Task: estimate the scalar-relativistic r2SCAN result for a single gas-phase pair of neutral H and Rh atoms (lowest-energy spin-unrestricted solution found).
Answer: N<sub>α</sub> − N<sub>β</sub> at R = 0.05 Å 0.00, N<sub>α</sub> − N<sub>β</sub> at R = 0.07 Å 0.00, N<sub>α</sub> − N<sub>β</sub> at R = 0.1 Å 0.00, N<sub>α</sub> − N<sub>β</sub> at R = 0.125 Å 0.00, N<sub>α</sub> − N<sub>β</sub> at R = 0.15 Å 0.00 and N<sub>α</sub> − N<sub>β</sub> at R = 0.2 Å 0.00

Task: estimate the r2SCAN+rVV10 result for the reaction Si-F + NH3 → Si-NH2 + HF of one molecule with one Si-F bond in fluorosilicate glass (SiOF) with 7% F (modelled as Si36F8O68) (at one 1.58 Å bond picked for a low transition state, with the attacked Si bonded to F at 1.58, O at 1.60, O at 1.61 and O at 1.62 Å, and the leaving F to Si at 1.58 Å, the 2nd of 2 such, in the product) (remark: the glass is a bond-switching model).
Answer: Si–N distance (attacked atom to the molecule's N) 1.68 Å

Task: estimate the r2SCAN with HSE06 band edges result for substitutional Ru on the Al site (RuAl) in YAl<sub>3</sub>N<sub>4</sub> [Cm] (alloy with ordered site occupancy, 2a crystallographic site with 4 adjacent nitrogen atoms, 1.95 Å away on average) (remark: less sure for a partly filled d or f shell; the host's gap may be too narrow).
Answer: (+2/+1) CTL above the VBM 1.01 eV, (+2/+1) CTL below the CBM 2.70 eV, (+1/0) CTL above the VBM 2.02 eV, (+1/0) CTL below the CBM 1.69 eV, (0/−1) CTL above the VBM 2.69 eV and (0/−1) CTL below the CBM 1.02 eV

Q: What does scalar-relativistic r2SCAN give for a single gas-phase pair of neutral N and Nb atoms (most stable electronic state found)?
A: The excitation energy from the lowest to the next electron configuration found at 1.2 Å is 0.34 eV, the excitation energy from the lowest to the next electron configuration found at 1.3 Å is 0.40 eV, the excitation energy from the lowest to the next electron configuration found at 1.4 Å is 0.46 eV and the excitation energy from the lowest to the next electron configuration found at 1.5 Å is 0.46 eV.

Q: What does CCSD(T)//ωB97X-D3(BJ) give for gaseous SeF (name: selenium monofluoride)?
A: The electron affinity (adiabatic) is 2.24 eV.

Q: What does PBEsol give for substitutional Be on the Ni site (BeNi) in MnP-type nickel monosilicide (remark: not checked against measurements)?
A: The relaxation volume ΔV<sub>rel</sub> is -0.4 Å³, the rate of change of formation energy with (001) in-plane biaxial tensile strain is -38 meV/% and the dE_f/dε (uniaxial stress ∥ [100], tensile ε > 0) is 18 meV/%.

Q: What does HSE06 give for K at an interstitial site (K<sub>i</sub>) in low quartz (silicon dioxide) (spin-polarized, total moment 1 μB at charge state 0 and 0 μB at charge state -1, not the lowest-energy structure but a metastable one at charge state -1) (remark: one charge is never the lowest (negative U); such values missed their lab check)?
A: The full width at half maximum of the emission band at 0 K for hole capture at charge -1 is 0.75 eV.

Task: estimate the rev-vdW-DF2 result for MoOF<sub>4</sub> (molybdenum oxide tetrafluoride) [P2<sub>1</sub>/c] (remark: has imaginary modes).
Answer: energy difference E(I4) − E(this phase) 0.001 eV atom⁻¹